DFT results

Measurements on SrLaGaO4 (tetragonal, I4/mmm) find an electronic permittivity of 4.54 (along a, infrared reflectance).
Task: estimate the DFT (r2SCAN) result for SrLaGaO$_4$ (space group #107).
Answer: position of the strongest Raman peak 463 cm^-1, area percentage of the strongest Raman peak 32, absolute Raman efficiency of the dominant peak 27 ×10⁻⁹ per cm per sr, sum of the scattering efficiencies of all Raman lines 84 ×10⁻⁹ per cm per sr and isotropic average of the electronic dielectric tensor 4.21

Task: estimate the DFT (r2SCAN) result for Ca$_3$P$_4$ (space group #43).
Answer: position of the strongest Raman peak 335 cm^-1, area percentage of the strongest Raman peak 23, absolute Raman efficiency of the dominant peak 6500 ×10⁻⁹ per cm per sr, sum of the scattering efficiencies of all Raman lines 28000 ×10⁻⁹ per cm per sr and isotropic average of the electronic dielectric tensor 9.52

Task: estimate the DFT (r2SCAN) result for RbAu(IO$_3$)$_4$ (space group #5).
Answer: position of the strongest Raman peak 743 cm^-1, area percentage of the strongest Raman peak 16, absolute Raman efficiency of the dominant peak 820 ×10⁻⁹ per cm per sr, sum of the scattering efficiencies of all Raman lines 5000 ×10⁻⁹ per cm per sr and isotropic average of the electronic dielectric tensor 3.93

Q: What does DFT (r2SCAN) give for Zr2Pt2AlSb (space group I-42d)?
A: The position of the strongest Raman peak is 214 cm^-1, the area percentage of the strongest Raman peak is 26, the absolute Raman efficiency of the dominant peak is 2700 ×10⁻⁹ per cm per sr, the sum of the scattering efficiencies of all Raman lines is 10000 ×10⁻⁹ per cm per sr and the isotropic average of the electronic dielectric tensor is 15.83.

Q: What does DFT (r2SCAN) give for tetragonal LaOF?
A: The position of the strongest Raman peak is 430 cm^-1, the area percentage of the strongest Raman peak is 29, the absolute Raman efficiency of the dominant peak is 100 ×10⁻⁹ per cm per sr, the sum of the scattering efficiencies of all Raman lines is 360 ×10⁻⁹ per cm per sr and the isotropic average of the electronic dielectric tensor is 3.38.

Task: estimate the DFT (r2SCAN) result for NaTm(SO$_4$)$_2$ (space group #11).
Answer: position of the strongest Raman peak 1014 cm^-1, area percentage of the strongest Raman peak 29, absolute Raman efficiency of the dominant peak 62 ×10⁻⁹ per cm per sr, sum of the scattering efficiencies of all Raman lines 220 ×10⁻⁹ per cm per sr and isotropic average of the electronic dielectric tensor 2.59

Task: estimate the DFT (r2SCAN) result for Ca$_4$GeN$_4$ (space group #14).
Answer: position of the strongest Raman peak 110 cm^-1, area percentage of the strongest Raman peak 9, absolute Raman efficiency of the dominant peak 130 ×10⁻⁹ per cm per sr, sum of the scattering efficiencies of all Raman lines 1400 ×10⁻⁹ per cm per sr and isotropic average of the electronic dielectric tensor 5.47

Task: estimate the DFT (r2SCAN) result for CdBeS$_2$ (space group #26).
Answer: position of the strongest Raman peak 294 cm^-1, area percentage of the strongest Raman peak 28, absolute Raman efficiency of the dominant peak 270 ×10⁻⁹ per cm per sr, sum of the scattering efficiencies of all Raman lines 980 ×10⁻⁹ per cm per sr and isotropic average of the electronic dielectric tensor 5.31

When HfO2 (phase not stated) is measured, the electronic permittivity is 4 (refractive index squared).
Q: What does DFT (r2SCAN) give for cotunnite HfO$_2$?
A: The position of the strongest Raman peak is 456 cm^-1, the area percentage of the strongest Raman peak is 22, the absolute Raman efficiency of the dominant peak is 90 ×10⁻⁹ per cm per sr, the sum of the scattering efficiencies of all Raman lines is 410 ×10⁻⁹ per cm per sr and the isotropic average of the electronic dielectric tensor is 5.32.

Q: What does DFT (r2SCAN) give for ZnTiO$_3$ (space group #36)?
A: The position of the strongest Raman peak is 276 cm^-1, the area percentage of the strongest Raman peak is 19, the absolute Raman efficiency of the dominant peak is 700 ×10⁻⁹ per cm per sr, the sum of the scattering efficiencies of all Raman lines is 3600 ×10⁻⁹ per cm per sr and the isotropic average of the electronic dielectric tensor is 5.49.

Task: estimate the DFT (r2SCAN) result for half-Heusler LiZnAs (space group #216).
Answer: position of the strongest Raman peak 333 cm^-1, area percentage of the strongest Raman peak 85, absolute Raman efficiency of the dominant peak 2400 ×10⁻⁹ per cm per sr, sum of the scattering efficiencies of all Raman lines 2800 ×10⁻⁹ per cm per sr and isotropic average of the electronic dielectric tensor 10.23

Task: estimate the DFT (r2SCAN) result for WC-type RuB.
Answer: position of the strongest Raman peak 544 cm^-1

Task: estimate the r2SCAN+rVV10 and r2SCAN result for Al$_3$AsTe$_3$ (space group #8).
Answer: position of the strongest Raman peak 126 cm^-1, area percentage of the strongest Raman peak 37, absolute Raman efficiency of the dominant peak 3500 ×10⁻⁹ per cm per sr, sum of the scattering efficiencies of all Raman lines 9300 ×10⁻⁹ per cm per sr and isotropic average of the electronic dielectric tensor 7.77

Q: What does DFT (r2SCAN) give for half-Heusler FeTiTe?
A: The position of the strongest Raman peak is 268 cm^-1, the area percentage of the strongest Raman peak is 65, the absolute Raman efficiency of the dominant peak is 6800 ×10⁻⁹ per cm per sr, the sum of the scattering efficiencies of all Raman lines is 10000 ×10⁻⁹ per cm per sr and the isotropic average of the electronic dielectric tensor is 19.22.

Task: estimate the DFT (r2SCAN) result for PrScO$_3$ (space group #62).
Answer: position of the strongest Raman peak 434 cm^-1, area percentage of the strongest Raman peak 14, absolute Raman efficiency of the dominant peak 67 ×10⁻⁹ per cm per sr, sum of the scattering efficiencies of all Raman lines 460 ×10⁻⁹ per cm per sr and isotropic average of the electronic dielectric tensor 4.56

Q: What does r2SCAN+rVV10 and r2SCAN give for As$_2$S$_5$ (space group #43)?
A: The position of the strongest Raman peak is 176 cm^-1, the area percentage of the strongest Raman peak is 17, the absolute Raman efficiency of the dominant peak is 1600 ×10⁻⁹ per cm per sr, the sum of the scattering efficiencies of all Raman lines is 9100 ×10⁻⁹ per cm per sr and the isotropic average of the electronic dielectric tensor is 5.39.